Computed values

Within PET-OMat-S (machine-learned potential), Nb8C5N (#65) (-0.5% isotropic strain within the (010) plane) is found to have a strain-induced change in total energy of 1.075 meV/atom and a mean in-plane stress σ∥ (positive = tensile) of -2.773 GPa.
δ′-dititanium nitride (-1.6% isotropic strain within the (001) plane) was studied in GFN1-xTB (tight binding), where its strain-induced change in total energy equals 4.146 meV/atom and its mean in-plane stress σ∥ (positive = tensile) equals -3.874 GPa.
Within rigid-ion Morse (force field), BaSrTi2O6 (Fm-3m) (-3% uniaxial strain along [001], other dimensions held) is found to have a strain-induced change in total energy of 9.284 meV/atom and a longitudinal stress in uniaxial tension (+) or compression (−) of -8.366 GPa.
Within PBE, ZnO (F-43m) (+1.6% uniaxial strain along [111]) is found to have a strain-induced change in total energy of 1.364 meV/atom and a longitudinal stress in uniaxial tension (+) or compression (−) of 2.733 GPa.
Within PET-OMat-S+D3(BJ) (machine-learned potential), nickel hexathiohypodiphosphate (NiPS3) (#12) (+3% isotropic strain within the (001) plane) is found to have a strain-induced change in total energy of 15.73 meV/atom and a mean in-plane stress σ∥ (positive = tensile) of 4.607 GPa.
antifluorite diberyllium carbide (+3% [110] uniaxial strain) was studied in PBE, where its strain-induced change in total energy equals 8.479 meV/atom and its longitudinal stress in uniaxial tension (+) or compression (−) equals 12.98 GPa.
C2Si (P3m1) (-3.6% biaxial strain in the (0001) plane, other dimensions held) was studied in non-SCC DFTB (tight binding), where its strain-induced change in total energy equals 54.22 meV/atom and its mean in-plane stress σ∥ (positive = tensile) equals -28.56 GPa.
Within rigid-ion Morse (force field), LiNbO3-type nickel titanium trioxide ((0001)-plane biaxial strain: +2%, cell clamped out of plane) is found to have a strain-induced change in total energy of 11.82 meV/atom and a mean in-plane stress σ∥ (positive = tensile) of 8.889 GPa.
Within Stillinger-Weber (force field), Zn2TeSe (#115) (-0.5% isotropic strain within the (100) plane) is found to have a strain-induced change in total energy of 0.522 meV/atom and a mean in-plane stress σ∥ (positive = tensile) of -0.644 GPa.
magnesium metagermanate (MgGeO3) (#155) (-2.4% isotropic strain within the (0001) plane) was studied in SevenNet-l3i5 (machine-learned potential), where its strain-induced change in total energy equals 14.17 meV/atom and its mean in-plane stress σ∥ (positive = tensile) equals -9.717 GPa.
SnScSe2I (#119) (+3% uniaxial deformation along [001], cell otherwise fixed) was studied in LDA, where its strain-induced change in total energy equals 6.941 meV/atom and its longitudinal stress in uniaxial tension (+) or compression (−) equals 2.294 GPa.
NiBaS2 (#129) (-2% [110] uniaxial strain) was studied in PET-MAD-S 1.6 (machine-learned potential), where its strain-induced change in total energy equals 4.060 meV/atom and its longitudinal stress in uniaxial tension (+) or compression (−) equals -3.070 GPa.